According to DFT-r2SCAN, an H atom (neighbours Ga at 1.63 Å (which has 3 O), Zn at 1.78 Å (3 O), In at 2.37 Å (4 O); nearest O at 2.69 and 2.90 Å) at an O vacancy holding two H (charge 0; as two H on metals; the missing O was bonded to 1 In, 1 Ga and 1 Zn; nearest metals Ga at 1.7 Å, Zn at 2.1 Å, In at 2.2 Å, Zn at 3.4 Å and Ga at 3.5 Å) in amorphous indium gallium zinc oxide with an atomic ratio of In:Ga:Zn = 2:1:2 (remark: such values missed their lab check, which had only other elements; a learned potential made the glass) has a C_Q(²H) of 0.061 MHz and an EFG asymmetry parameter η of 0.50.

At the r²SCAN+rVV10//rev-vdW-DF2 level, the reaction WF6* → WF5* + F* on Si-terminated tetragonal WSi2(112) precovered with 14.5 Si per nm² (1.24 nm² cell) (remark: the same calculation in rev-vdW-DF2 missed its lab check on clean surfaces' barriers; an adsorbed state may be short-lived; the search may have missed a lower arrangement of the layer; the saddle is mainly another motion than the bond's breaking; the top lies below the separated reactants or products) shows a forward barrier E_a,fwd, referenced to the adsorbed reactant of -0.10 eV.

According to HSE06 on r²SCAN geometries, an O atom (bonded to 2 Ga and 1 Zn; to 2 Ga and 2 Zn without the defect; 2.86 Å from the defect) at interstitial H (charge +1; as a hydroxyl; nearest metals Zn at 2.4 Å, Ga at 2.4 Å, Ga at 2.5 Å, Zn at 2.6 Å and Ga at 2.7 Å) in amorphous Ga-Zn oxide (Ga:Zn = 2:1) (remark: such values missed their lab check; a learned potential made the glass) has a ¹⁷O QCC (C_Q) of 4.72 MHz.

According to r²SCAN+rVV10, hexafluorobutadiene adsorbed on Ge(100)-(2×1), with one OH and one H on each dimer, and every OH on the same side of the row (coverage 0.78 per nm², intact) (remark: at best metastable, as a reacted form is lower in r2SCAN+rVV10) has a closest-contact distance between adsorbate C and surface O atoms not bonded to each other of 2.74 angstrom and a largest Δd(C-F) on adsorption of 0.017 angstrom.

According to DFT-PBEsol, the band of the Si-O stretch of OH bonded to Si (mixed with the bend of OH bonded to Si; motion of the slab's own bonds; the lower in wavenumber of 2 such; 2 modes per cell) at the reacting site after the step O-Hf(C5H5)(OH)2* + H2O → O-Hf(OH)3* + CpH (earlier: HfCp(NMe2)3 binds at O-H and loses NMe2 as HNMe2, then H2O replaces the grafted group's NMe2 with OH, releasing HNMe2 (twice)) on Q³ α-cristobalite SiO₂(101) surface (4.9 SiOH nm⁻²) (simulation cell of 1.6 nm²) (remark: the product may have lower forms) has a bond length averaged over the stretching bonds of 1.637 angstrom.

At the PBEsol ΔSCF on r²SCAN+rVV10 geometries level, an N atom (bonded to 2 C and Hf, and to Hf of the surface; one of 2 alike) of intact adsorbed Hf(NMe2)4 on clean monoclinic HfO₂(001) surface (adsorbate coverage of 0.95 per nm²) (remark: its lab check passed, but had no case like this; the surface is metastable, as it has a lower form; partly dissociated, with a bond stretched by over 18%; includes a rearrangement of the slab) shows a N 1s binding energy (referenced to the vacuum level of the adsorbate-free surface, calibrated to one measured line) of 403.38 eV.

According to transition-state theory on HSE06-D3(BJ)//r²SCAN+rVV10, the etch step SF6(g) → 2 F (each on 2 Sr) + SF4 (on 1 Sr), where the SF4 is held only through its F, with no bond from its S to the surface (SF6 breaking its S-F bond) on (001)-oriented tetragonal SrTiO₃ with a clean SrO-terminated surface (cell area 1.21 nm²) (remark: not checked against measurements; a spin crossing wasn't calculated) has a log10 of the reaction rate per free site (s⁻¹) from the gas at 1 Torr and 25 °C of -7.7, a log10 of the reaction rate per free site (s⁻¹) from the gas at 1 Torr and 250 °C of -2.6, a log10 of the reaction rate per free site (s⁻¹) from the gas at 1 Torr and 600 °C of 0.4, a log10 of the kinetic constant in s⁻¹ for the adsorbed molecule passing over the barrier at 25 °C of -2.1, a log10 of the kinetic constant in s⁻¹ for the adsorbed molecule passing over the barrier at 250 °C of 4.8 and a log10 of the kinetic constant in s⁻¹ for the adsorbed molecule passing over the barrier at 600 °C of 8.6.

According to RPBE, O diffusion along the coincidence interface of Rh(111) with N-terminated TiN(111) (matched at 16:13 surface cells, rotated by 13.9°, TiN strained by -0.4% and -0.4%) (remark: the same calculation in r2SCAN missed its lab check; an idealized interface; metastable, as the host can rebuild around the defect) has a relative energy of interstitial O, referenced to the most stable O state there of 0.74 eV.